{"compound": "Au3Cu3Ge", "space_group": "No. 166", "method": "DFT-r2SCAN", "formation enthalpy [eV/atom]": 0.1}
{"compound": "AgPSr", "space_group": "No. 194", "method": "HSEsol", "formation enthalpy [eV/atom]": -0.9}
{"compound": "F6LuTl", "space_group": "No. 187", "method": "r2SCAN+rVV10", "formation enthalpy [eV/atom]": -3.2}
{"compound": "SrAuSi3", "space_group": "I4mm", "method": "DFT-r2SCAN", "formation enthalpy [eV/atom]": -0.4}
{"compound": "MgGa2SiN4", "space_group": "Pc", "method": "DFT-PBE", "formation enthalpy [eV/atom]": -0.8}
{"compound": "SnH4", "space_group": "C2/c", "method": "rev-vdW-DF2", "formation enthalpy [eV/atom]": 0.3}
{"compound": "S3ScTm", "space_group": "No. 62", "method": "DFT-PBE", "formation enthalpy [eV/atom]": -2.0}
{"compound": "HgHfF6", "space_group": "P-6", "method": "r2SCAN+rVV10", "formation enthalpy [eV/atom]": -3.2}
{"compound": "Al3Bi5Br12", "space_group": "No. 155", "method": "r2SCAN+D4", "formation enthalpy [eV/atom]": -0.9}
{"compound": "NaScSe2", "space_group": "No. 166", "method": "DFT-r2SCAN", "formation enthalpy [eV/atom]": -1.8}
{"compound": "CdKP", "space_group": "No. 194", "method": "DFT-r2SCAN", "formation enthalpy [eV/atom]": -0.5}
{"compound": "RbMnCl4", "space_group": "R-3", "method": "r2SCAN+U", "formation enthalpy [eV/atom]": -1.6}
{"compound": "F4MnTl", "space_group": "No. 15", "method": "DFT-PBE", "formation enthalpy [eV/atom]": -2.3}
{"compound": "Ca2O9Sc5", "space_group": "No. 12", "method": "DFT-PBE", "formation enthalpy [eV/atom]": -3.3}
{"compound": "CaMnBr4", "space_group": "Fdd2", "method": "r2SCAN+U+rVV10", "formation enthalpy [eV/atom]": -1.7}
{"compound": "Hf6LuSc2", "space_group": "No. 160", "method": "DFT-PBEsol", "formation enthalpy [eV/atom]": 0.0}
{"compound": "Na(NH3)BH4", "space_group": "Cc", "method": "DFT-r2SCAN", "formation enthalpy [eV/atom]": -0.4}
{"compound": "NiSb2O4", "space_group": "P42/mbc", "method": "r2SCAN+U", "formation enthalpy [eV/atom]": -1.4}
{"compound": "Co2Na2O5Zn", "space_group": "No. 8", "method": "DFT-r2SCAN", "formation enthalpy [eV/atom]": -1.5}
{"compound": "RbSe6Th2", "space_group": "No. 71", "method": "DFT-r2SCAN", "formation enthalpy [eV/atom]": -1.7}
{"compound": "NaCrTcO4", "space_group": "P1", "method": "r2SCAN+U", "formation enthalpy [eV/atom]": -2.0}
{"compound": "BiRh2Te", "space_group": "No. 187", "method": "DFT-r2SCAN", "formation enthalpy [eV/atom]": -0.3}
{"compound": "Tl3VO4 (thallium(I) orthovanadate)", "space_group": "No. 31", "method": "DFT-r2SCAN", "formation enthalpy [eV/atom]": -1.7}
{"compound": "Co8Cu3Ni3", "space_group": "No. 187", "method": "DFT-r2SCAN", "formation enthalpy [eV/atom]": 0.0}